A surface Si atom (bonded to O and 2 C, and to F of the adsorbate; 1.4 Å below the adsorbate-free surface's top heavy atom) beside reacted SiF4 (split into CH3F3Si (with CH3 from the slab, with no bond to the surface) and F (on Si)) on TMS-functionalized α-cristobalite SiO₂(101) with 2.4 O-TMS and 2.4 OH per nm² (adsorption density 0.61 nm⁻²) was studied in HSE06 ΔSCF on r2SCAN+rVV10 geometries (remark: its lab check passed, but had no case like this; one of several forms of this termination; other products may be lower), where its Si 2p3/2 XPS binding energy referred to the vacuum level of the surface before adsorption and calibrated to a single measured peak equals 107.36 eV and its Si 2p3/2 BE shift from the substrate signal equals -0.51 eV.
A surface Si atom (bonded to F and 2 Si, and to N of the adsorbate; 1.3 Å below the adsorbate-free surface's top heavy atom) beside intact adsorbed SiMe3(NMe2) on Si(100)-(2×1):F with F–Si–Si–F dimers (adsorption density 0.85 nm⁻²) was studied in PBEsol ΔSCF on r2SCAN+rVV10 geometries (remark: its lab check passed, but had no case like this), where its Si 2p3/2 XPS binding energy referred to the vacuum level of the surface before adsorption and calibrated to a single measured peak equals 106.95 eV and its Si 2p3/2 BE shift from the substrate signal equals 1.32 eV.